DFT results

formula & space group & system & functional & remark & result \\
\hline
HfO2 & Pca21 & Ta on Hf's site, net spin 0 μB at charge -3 and 1 μB at charge -4 & DD-r2SCAN & - & ΔQ (-3/-4) 7.93 amu^½ Å; largest atom displacement on changing charge state, -3/-4 0.44 angstrom \\
β-trisilicon tetranitride & - & C at the N position (C_N), N site type: 3 × Si at mean 1.73 Å, spin polarization 1 μB at q = 0 and 0 μB at q = -1, metastable minimum used for q = -1 & DFT-r2SCAN & - & ΔQ (0/-1) 0.96 amu^½ Å; largest atom displacement on changing charge state, 0/-1 0.10 angstrom \\
α-quartz silicon(IV) oxide & - & interstitial N (Nᵢ), total spin moment of 1 μB in the -2 charge state and 0 μB in the -3 charge state, with a metastable structure in the -2 charge state & HISS & one charge is never the lowest (negative U); an unsure charge correction & ΔQ (-2/-3) 9.00 amu^½ Å; largest atom displacement on changing charge state, -2/-3 0.73 angstrom \\
Si (elemental silicon) & - & pair made of Ag at a substitutional site and interstitial H (Ag_Si–Hᵢ), spin magnetic moments of 1 and 0 μB in charge states -1 and -2, respectively & DFT-HSE06 & one charge would lose its carrier to a band; this level is far from its measurements & ΔQ (-1/-2) 1.54 amu^½ Å; largest atom displacement on changing charge state, -1/-2 0.09 angstrom \\